DFT results

## trigonal ordered ReS1.5Te0.5 (P3m1)
PBE+D3(BJ) results
volume: 19 Å³/atom

## Ag2SiO3 (Cmcm)
HSE06@PBE results
theoretical band-gap energy: 2.3 eV